* bare InN(0001)-2×2 surface with In adatoms, neutral Mg atom on In's site, 1.30 nm² surface cell: RPBE//r2SCAN+rVV10 (remark: r2SCAN+rVV10 missed its lab check; includes a rearrangement of the surface; its electronic state is in doubt; the polar slab has an unscreened field) segregation energy from the fifth atomic layer to the top atomic layer (a site that bears an adatom) (negative if favourable) -0.57 eV
* clean (110) surface of RuAl, reacted PCl3 (split into P (on Al and Ru) and 3 × Cl (on Al and Ru)), surface coverage 1.00 nm⁻²: r2SCAN on r2SCAN+rVV10 geometries (remark: other products may be lower) work function (WF) of the surface with the adsorbed species 4.91 eV
* CH₃CH₂C adsorbed on θ-CuAl₂(001) with Al termination: rev-vdW-DF2 (remark: this method missed its lab check) formation energy ΔEf with respect to gaseous CH₄ and H₂ 2.03 eV
* O located at the Σ5 (001) twist grain boundary of bcc Mo, solute coverage of one atom per 0.99 nm²: DFT-r2SCAN (remark: only its sign was checked against measurements) Rice-Wang embrittlement energy per solute atom, signed negative for embrittlers and positive for cohesion enhancers, solute not redistributed after cleavage -1.01 eV, solute-induced change in work of separation, without solute migration to a more stable surface site -0.16 J/m2